DFT results

Rb2HOBr (P21/m) by r2SCAN => Br–neighbour distance averaged over the 11 closest atoms 3.542 Å